First-principles data

Q: What does ωB97M-V//ωB97X-D3(BJ) give for the Si(OH)₃ + F⁺ dissociation channel of isolated SiF(OH)₃⁺ (remark: not checked against measurements)?
A: The D(0 K) is 13.11 eV.

Task: estimate the ωB97M-V//ωB97X-D3(BJ) result for the gas-phase dissociation GeH3(OSiMe3)⁺ → GeH3 + OSiMe3⁺ (rearranged) (remark: not checked against measurements).
Answer: D(0 K) 1.28 eV

Task: estimate the ωB97M-V//ωB97X-D3(BJ) result for the gas-phase dissociation Sb(vinyl)Cl2⁺ → Sb(vinyl)Cl + Cl⁺ (remark: not checked against measurements).
Answer: D(0 K) 7.05 eV

Task: estimate the ωB97M-V//ωB97X-D3(BJ) result for the gas-phase dissociation GeF4(NCMe)⁺ (in loosely held pieces) → GeF4⁺ + MeCN (NCMe: acetonitrile) (remark: not checked against measurements).
Answer: D(0 K) 3.18 eV

Q: What does ωB97M-V//ωB97X-D3(BJ) give for the gas-phase dissociation Ru(CO)3(PF3)⁺ → Ru(CO)2(PF3)⁺ + CO (remark: not checked against measurements; far from the other functionals)?
A: The D(0 K) is 1.54 eV.

Task: estimate the ωB97M-V//ωB97X-D3(BJ) result for the gas-phase dissociation ZnCl2(PMe3)⁺ (in loosely held pieces) → ZnCl2 + PMe3⁺ (remark: not checked against measurements).
Answer: D(0 K) 0.29 eV

Q: What does ωB97M-V//ωB97X-D3(BJ) give for the gas-phase dissociation hmds⁻ → (CH3)3SiN + SiMe3⁻ (parent molecule: bis(trimethylsilyl)aminyl radical) (remark: not checked against measurements)?
A: The D(0 K) is 6.14 eV.

Q: What does ωB97M-V//ωB97X-D3(BJ) give for the gas-phase dissociation SnH2(OMe)2⁺ → SnH(OMe)2 + H⁺ (remark: not checked against measurements)?
A: The D(0 K) is 7.41 eV.

Q: What does ωB97M-V//ωB97X-D3(BJ) give for bond scission of MgS⁺ in vacuum leading to separated Mg⁺ and S (remark: not checked against measurements)?
A: The D(0 K) is 2.07 eV.

Q: What does ωB97M-V//ωB97X-D3(BJ) give for the gas-phase dissociation HfF⁺ → Hf⁺ + F (remark: not checked against measurements; includes a large, rough spin-orbit shift; spin-contaminated; an atom's spin-orbit lowering may be too small)?
A: The D(0 K) is 6.17 eV.

Q: What does ωB97M-V//ωB97X-D3(BJ) give for gas-phase fragmentation of the TeO₂(OH)₂⁻ anion to O⁻ and neutral TeO(OH)₂ (remark: not checked against measurements)?
A: The D(0 K) is 2.94 eV.

Task: estimate the ωB97M-V//ωB97X-D3(BJ) result for the dissociation of ClF₃⁻ into ClF₂⁻ and F in the gas phase (remark: not checked against measurements).
Answer: D(0 K) 0.84 eV

Task: estimate the ωB97M-V//ωB97X-D3(BJ) result for ZrI₂⁺ formation from gaseous ZrI₃⁺ by neutral loss of I (remark: not checked against measurements; includes a large, rough spin-orbit shift).
Answer: D(0 K) 3.12 eV

Task: estimate the ωB97M-V//ωB97X-D3(BJ) result for gas-phase fragmentation of the SiF₃O⁻ anion to F⁻ and neutral SiOF₂ (remark: not checked against measurements).
Answer: D(0 K) 5.26 eV

Q: What does ωB97M-V//ωB97X-D3(BJ) give for the gas-phase dissociation RhCp(CO)(N2)⁺ → RhCp(N2) + CO⁺ (remark: not checked against measurements; a ground state's spin is unsure)?
A: The D(0 K) is 9.34 eV.

Task: estimate the ωB97M-V//ωB97X-D3(BJ) result for the gas-phase dissociation SiMe2(SiH3)⁻ → SiMe2⁻ + SiH3 (remark: not checked against measurements).
Answer: D(0 K) 3.26 eV